Simulation summary

[rev-vdW-DF2] the reaction Ru(Me-amd)2(CO)2(g) + 2 H2(g) → Ru(s) + 2 CH3CHNCH3(g) + C2H2(g) + 2 CO(g) + 2 NH3(g), Me-amd: N,N'-dimethylacetamidinate (remark: this method missed its lab check, putting depositions too far uphill): electronic energy of reaction = 3.78 eV, free energy change of the reaction at 200 °C, 1 bar of each gas = 0.68 eV, free energy change of the reaction at 300 °C, 1 bar of each gas = 0.05 eV, free energy change of the reaction at 400 °C, 1 bar of each gas = -0.58 eV
[rev-vdW-DF2] deposition of Mo(s) from MoF5(g) and 5/2 H2O(g), releasing 5/4 O2(g) and 5 HF(g) (remark: this method missed its lab check, putting depositions too far uphill): electronic energy of reaction = 6.68 eV, free energy change of the reaction at 200 °C, 1 bar of each gas = 4.96 eV, free energy change of the reaction at 300 °C, 1 bar of each gas = 4.63 eV, free energy change of the reaction at 400 °C, 1 bar of each gas = 4.30 eV
[r²SCAN+rVV10//rev-vdW-DF2] RhCl(CO)2(g) + 1/3 Al(CH3)3(g) = Rh(s) + 1/3 AlCl3(g) + 1/2 C2H6(g) + 2 CO(g) (remark: this method missed its lab check, putting depositions too far uphill): electronic energy of reaction = -0.87 eV, free energy change of the reaction at 200 °C, 1 bar of each gas = -1.67 eV, free energy change of the reaction at 300 °C, 1 bar of each gas = -1.82 eV, free energy change of the reaction at 400 °C, 1 bar of each gas = -1.97 eV